Relaxed structures from a DFT study of S on Ge's site next to interstitial O in Ge (Fd-3m); at the measured lattice

They can include metastable forms, forms that only their symmetry keeps from distorting, and reference structures, such as a clean host or a free molecule. Many lattices were held, and may come from another functional. Learned potentials proposed many of the starting structures, and made any amorphous part.

A supercell with the defect (63 Ge, 1 O and 1 S atoms, charge +2), relaxed in r2SCAN:
65
Lattice="-11.3141 0.0001 0 -0.0001 11.3155 0 0 0 -11.3156" pbc="T T T"
Ge -10.596 0.705 -10.581
Ge -7.797 3.524 -10.638
Ge -10.604 6.369 -10.613
Ge -4.952 6.376 -10.581
Ge -7.798 9.175 -10.572
Ge -2.135 9.177 -10.637
Ge -1.997 3.661 -10.523
Ge -4.712 0.943 -10.388
Ge -0.676 2.106 -9.152
Ge -9.188 4.95 -9.218
Ge -3.552 4.982 -9.152
Ge -6.358 7.786 -9.172
Ge -0.71 7.785 -9.219
Ge -9.187 10.614 -9.172
Ge -6.379 2.221 -9.143
Ge -3.434 10.596 -9.139
Ge -7.765 0.701 -7.762
Ge -10.58 3.56 -7.767
Ge -7.785 6.354 -7.792
Ge -2.098 6.392 -7.767
Ge -10.619 9.186 -7.793
Ge -4.956 9.208 -7.762
Ge -2.099 0.721 -7.726
Ge -4.936 3.556 -7.729
Ge -6.378 4.945 -6.371
Ge -0.686 4.972 -6.366
Ge -9.212 7.761 -6.397
Ge -6.368 10.605 -6.351
Ge -0.71 10.594 -6.369
Ge -9.171 2.14 -6.343
Ge -3.54 2.117 -6.335
Ge -3.518 7.801 -6.343
Ge -10.646 0.701 -4.983
Ge -2.109 3.549 -4.973
Ge -4.956 6.324 -4.985
Ge -7.807 9.166 -4.991
Ge -4.961 0.696 -4.939
Ge -7.749 3.542 -4.91
Ge -10.6 6.372 -4.941
Ge -2.116 9.223 -4.91
Ge -6.397 7.702 -3.627
Ge -9.267 10.577 -3.624
Ge -6.37 2.057 -3.495
Ge -0.702 2.166 -3.547
Ge -9.188 4.952 -3.531
Ge -3.49 4.956 -3.546
Ge -0.705 7.784 -3.531
Ge -3.601 10.601 -3.495
Ge -7.915 0.664 -2.212
Ge -4.994 9.054 -2.215
Ge -2.074 0.682 -2.146
Ge -10.588 3.534 -2.12
Ge -4.975 3.585 -2.146
Ge -7.778 6.356 -2.126
Ge -2.123 6.385 -2.119
Ge -10.616 9.195 -2.126
Ge -6.591 10.379 -0.992
Ge -0.667 4.991 -0.754
Ge -9.208 2.093 -0.714
Ge -6.361 4.963 -0.667
Ge -9.193 7.78 -0.7
Ge -3.565 7.765 -0.714
Ge -0.695 10.612 -0.667
O -5.352 0.283 -0.559
S -3.374 2.284 -0.605

A supercell with the defect (63 Ge, 1 O and 1 S atoms, charge +2), relaxed in HSE06:
65
Lattice="-11.3141 0.0001 0 -0.0001 11.3155 0 0 0 -11.3156" pbc="T T T"
Ge -10.597 0.707 -10.587
Ge -7.794 3.528 -10.629
Ge -10.603 6.369 -10.609
Ge -4.95 6.375 -10.587
Ge -7.802 9.17 -10.578
Ge -2.13 9.179 -10.629
Ge -2.004 3.654 -10.534
Ge -4.712 0.945 -10.385
Ge -0.682 2.103 -9.158
Ge -9.187 4.953 -9.211
Ge -3.554 4.976 -9.159
Ge -6.36 7.782 -9.182
Ge -0.705 7.785 -9.212
Ge -9.19 10.612 -9.182
Ge -6.375 2.225 -9.137
Ge -3.432 10.598 -9.135
Ge -7.769 0.699 -7.77
Ge -10.586 3.556 -7.771
Ge -7.782 6.357 -7.787
Ge -2.101 6.386 -7.771
Ge -10.615 9.19 -7.787
Ge -4.958 9.203 -7.77
Ge -2.098 0.721 -7.722
Ge -4.936 3.558 -7.723
Ge -6.377 4.948 -6.365
Ge -0.69 4.967 -6.369
Ge -9.205 7.767 -6.393
Ge -6.366 10.606 -6.359
Ge -0.709 10.595 -6.364
Ge -9.176 2.135 -6.349
Ge -3.536 2.121 -6.334
Ge -3.522 7.796 -6.349
Ge -10.648 0.704 -4.977
Ge -2.109 3.548 -4.967
Ge -4.953 6.323 -4.978
Ge -7.8 9.172 -4.987
Ge -4.96 0.697 -4.946
Ge -7.753 3.536 -4.914
Ge -10.602 6.37 -4.948
Ge -2.121 9.219 -4.914
Ge -6.393 7.705 -3.623
Ge -9.266 10.58 -3.622
Ge -6.37 2.055 -3.499
Ge -0.7 2.172 -3.541
Ge -9.189 4.952 -3.538
Ge -3.485 4.958 -3.541
Ge -0.705 7.783 -3.538
Ge -3.603 10.602 -3.499
Ge -7.914 0.666 -2.208
Ge -4.992 9.057 -2.21
Ge -2.076 0.685 -2.145
Ge -10.585 3.538 -2.117
Ge -4.972 3.581 -2.145
Ge -7.779 6.354 -2.13
Ge -2.12 6.388 -2.117
Ge -10.618 9.193 -2.13
Ge -6.589 10.383 -0.987
Ge -0.666 4.992 -0.753
Ge -9.202 2.1 -0.711
Ge -6.362 4.962 -0.668
Ge -9.197 7.775 -0.705
Ge -3.558 7.771 -0.712
Ge -0.695 10.61 -0.667
S -3.381 2.277 -0.62
O -5.37 0.279 -0.529

A supercell with the defect (63 Ge, 1 O and 1 S atoms, charge +2), relaxed in PBEsol:
65
Lattice="-11.3141 0.0001 0 -0.0001 11.3155 0 0 0 -11.3156" pbc="T T T"
Ge -10.602 0.705 -10.584
Ge -7.797 3.529 -10.634
Ge -10.602 6.37 -10.614
Ge -4.953 6.37 -10.584
Ge -7.796 9.177 -10.567
Ge -2.13 9.177 -10.633
Ge -1.993 3.665 -10.527
Ge -4.71 0.945 -10.397
Ge -0.683 2.102 -9.152
Ge -9.19 4.952 -9.215
Ge -3.555 4.975 -9.152
Ge -6.358 7.779 -9.176
Ge -0.707 7.783 -9.216
Ge -9.193 10.615 -9.176
Ge -6.38 2.22 -9.143
Ge -3.435 10.595 -9.138
Ge -7.774 0.701 -7.766
Ge -10.585 3.556 -7.77
Ge -7.786 6.354 -7.789
Ge -2.102 6.387 -7.77
Ge -10.618 9.186 -7.79
Ge -4.956 9.199 -7.766
Ge -2.105 0.721 -7.721
Ge -4.937 3.549 -7.725
Ge -6.381 4.942 -6.37
Ge -0.69 4.968 -6.371
Ge -9.207 7.766 -6.395
Ge -6.367 10.606 -6.362
Ge -0.713 10.591 -6.368
Ge -9.174 2.141 -6.34
Ge -3.54 2.118 -6.329
Ge -3.517 7.798 -6.341
Ge -10.653 0.701 -4.98
Ge -2.108 3.55 -4.97
Ge -4.955 6.316 -4.983
Ge -7.801 9.172 -4.991
Ge -4.964 0.693 -4.943
Ge -7.748 3.538 -4.903
Ge -10.602 6.37 -4.948
Ge -2.12 9.224 -4.903
Ge -6.395 7.702 -3.629
Ge -9.266 10.578 -3.626
Ge -6.366 2.054 -3.49
Ge -0.703 2.171 -3.541
Ge -9.188 4.956 -3.535
Ge -3.486 4.956 -3.541
Ge -0.701 7.785 -3.535
Ge -3.605 10.606 -3.49
Ge -7.919 0.668 -2.207
Ge -4.991 9.05 -2.211
Ge -2.08 0.691 -2.141
Ge -10.584 3.537 -2.12
Ge -4.965 3.579 -2.141
Ge -7.778 6.358 -2.127
Ge -2.121 6.39 -2.12
Ge -10.614 9.195 -2.127
Ge -6.591 10.379 -0.991
Ge -0.661 4.997 -0.761
Ge -9.208 2.099 -0.708
Ge -6.361 4.96 -0.672
Ge -9.189 7.783 -0.699
Ge -3.56 7.766 -0.708
Ge -0.698 10.612 -0.672
O -5.339 0.291 -0.587
S -3.372 2.287 -0.602

A supercell with the defect (63 Ge, 1 O and 1 S atoms, charge +2), relaxed in RPBE:
65
Lattice="-11.3141 0.0001 0 -0.0001 11.3155 0 0 0 -11.3156" pbc="T T T"
Ge -10.604 0.707 -10.582
Ge -7.797 3.528 -10.637
Ge -10.597 6.375 -10.613
Ge -4.951 6.369 -10.582
Ge -7.79 9.182 -10.555
Ge -2.132 9.177 -10.636
Ge -1.98 3.678 -10.521
Ge -4.711 0.944 -10.407
Ge -9.19 4.95 -9.216
Ge -6.355 7.777 -9.171
Ge -0.709 7.783 -9.217
Ge -9.196 10.618 -9.171
Ge -0.683 2.103 -9.148
Ge -6.384 2.214 -9.149
Ge -3.554 4.975 -9.148
Ge -3.441 10.591 -9.144
Ge -7.773 0.703 -7.765
Ge -10.581 3.555 -7.766
Ge -7.786 6.351 -7.789
Ge -2.103 6.391 -7.766
Ge -10.621 9.186 -7.79
Ge -4.955 9.2 -7.765
Ge -2.11 0.719 -7.725
Ge -4.939 3.544 -7.73
Ge -6.382 4.936 -6.372
Ge -0.689 4.969 -6.37
Ge -9.209 7.764 -6.396
Ge -6.367 10.606 -6.36
Ge -0.718 10.59 -6.369
Ge -9.17 2.141 -6.336
Ge -3.542 2.116 -6.33
Ge -3.516 7.802 -6.336
Ge -10.658 0.705 -4.985
Ge -2.109 3.549 -4.973
Ge -4.951 6.311 -4.988
Ge -7.802 9.171 -4.992
Ge -4.964 0.693 -4.941
Ge -7.743 3.536 -4.896
Ge -10.602 6.37 -4.946
Ge -2.122 9.229 -4.896
Ge -6.398 7.693 -3.636
Ge -9.275 10.576 -3.632
Ge -6.365 2.049 -3.482
Ge -0.705 2.17 -3.542
Ge -9.188 4.955 -3.533
Ge -3.486 4.954 -3.542
Ge -0.702 7.785 -3.533
Ge -3.609 10.606 -3.482
Ge -7.928 0.664 -2.209
Ge -4.996 9.04 -2.213
Ge -2.085 0.696 -2.137
Ge -10.584 3.534 -2.122
Ge -4.96 3.574 -2.138
Ge -7.778 6.358 -2.123
Ge -2.123 6.39 -2.12
Ge -10.614 9.196 -2.123
Ge -6.596 10.374 -0.993
Ge -0.655 5.003 -0.765
Ge -9.209 2.097 -0.708
Ge -6.358 4.959 -0.672
Ge -9.183 7.79 -0.696
Ge -3.563 7.765 -0.708
Ge -0.699 10.615 -0.671
O -5.327 0.302 -0.619
S -3.359 2.3 -0.607
